Formula, System, Functional, Remark, Result
"metal-insulator-metal stack (amorphous Al₂O₃, W(110) electrodes, O excess of 6.2 atoms/nm²)", Al atom (bonded to 3 O at 1.79 to 1.93 Å and 2 W at 2.62 to 2.73 Å; 2.1 Å into the amorphous Al2O3 from the electrode's outer plane) in a stack, DFT-r2SCAN, "one small model of the interface; the stack has a lower, rebuilt form", ground-state Bader charge of Al 2.29 e; screening charge (electrons gained) on the core-hole atom in bands within roughly 1 eV of E_F 0.11
amorphous 2:1:1 indium-gallium-zinc oxide, "O atom (neighbours Zn at 1.91 Å (which has 4 O), In at 2.09 Å (5 O), In at 2.16 Å (6 O), Ga at 2.31 Å (4 O); 2.34 Å from the defect) at an O vacancy (charge 0; the missing O was bonded to 1 In, 1 Ga and 2 Zn; nearest metals In at 1.5 Å, Ga at 1.8 Å, Zn at 1.8 Å, Zn at 2.8 Å and Ga at 3.7 Å)", HSE06 on r2SCAN geometries, such values missed their lab check; a learned potential made the glass, ¹⁷O QCC (C_Q) 2.06 MHz; η_Q 0.79